{"compound": "cubic YMg(110)/bcc W(110) junction", "method": "r²SCAN+rVV10", "work of separation [J/m2]": 3.18, "shortest nearest-neighbour distance across the interface [Å]": 2.78, "contact potential difference [eV]": -1.31}
{"compound": "1L-arsenene/1L-HgI2", "method": "r²SCAN+rVV10", "interlayer binding energy [meV/Å²]": 9.72, "vertical distance between the layers [Å]": 3.64, "interface dipole [eV]": -0.0347}
{"compound": "cubic antiperovskite Ca3PN(100) with a fcc Al(111) overlayer, fit 4", "method": "r²SCAN+rVV10 with HSE06 band edges", "remark": "this method failed a lab check: a barrier's change between two metals on one substrate", "Schottky barrier to the conduction band [eV]": 1.07, "Schottky barrier to the valence band [eV]": 0.548}
{"compound": "GaAs(110) with a Gd overlayer", "method": "r²SCAN with HSE06 band edges", "remark": "this method failed a lab check: a barrier's change between two contacts on one III–V crystal; this method failed a lab check: a barrier's change between two nitrides or other such compounds on Si or Ge; 4f levels left out", "Schottky barrier to the conduction band [eV]": 0.482, "Schottky barrier to the valence band [eV]": 0.744, "measured": "Gd on GaAs: Schottky barrier for electrons = 0.75 eV (film, 1e+16 carriers per cm³, MOCVD-grown GaAs, metal deposited in UHV, I-V)"}
{"compound": "interface between Au(111) and SrMoO4(112)", "method": "r²SCAN+rVV10", "remark": "this method failed a lab check: a work of adhesion's change between two substrates", "work of separation [J/m2]": 0.530, "interfacial work of adhesion (bounded above by 2γ of the metal) [J/m2]": 0.535, "wetting angle θ [deg]": 124}
{"compound": "SiO2(101) [P4_12_12] with an α2-Ti3Al(0001) overlayer", "method": "r²SCAN+rVV10 with HSE06 band edges", "remark": "this method failed a lab check: a barrier's change between two metals on one substrate", "Schottky barrier to the conduction band [eV]": 2.10, "Schottky barrier to the valence band [eV]": 5.46}
{"compound": "ordered Hf0.25Zr0.75", "space_group": "P6_3/mmc, no. 194", "method": "DFT (r2SCAN)", "formation energy [eV atom⁻¹]": 0.01}
{"compound": "hexagonal BN(0001)/orthorhombic TaVO5(100) junction", "method": "r²SCAN+rVV10", "work of separation [J/m2]": 0.131, "shortest nearest-neighbour distance across the interface [Å]": 2.64, "interface dipole [eV]": -0.215}
{"compound": "cubic SiGe(110)/cubic K2SiF6(110) heterojunction", "method": "r²SCAN+rVV10 with HSE06 band edges", "ΔEv (film relative to the substrate) [eV]": 6.92, "ΔEc (film relative to the substrate) [eV]": -2.27}
{"compound": "hexagonal InN(10-10) with a fcc Al(100) overlayer", "method": "r²SCAN+rVV10 with HSE06 band edges", "remark": "this method failed a lab check: a barrier's change between two metals on one substrate", "Schottky barrier to the conduction band [eV]": -0.811, "Schottky barrier to the valence band [eV]": 1.50}
{"compound": "Pnma PdSi(011) on P63mc InN(10-10)", "method": "r²SCAN+rVV10", "shortest nearest-neighbour distance across the interface [Å]": 1.74, "interface dipole [eV]": 0.371}
{"compound": "ferroelectric orthorhombic HfO2(100)/monoclinic BiVO4(010) junction, fit 2", "method": "r²SCAN+rVV10", "work of separation [J/m2]": 2.33, "shortest nearest-neighbour distance across the interface [Å]": 2.22, "interface dipole [eV]": 0.128}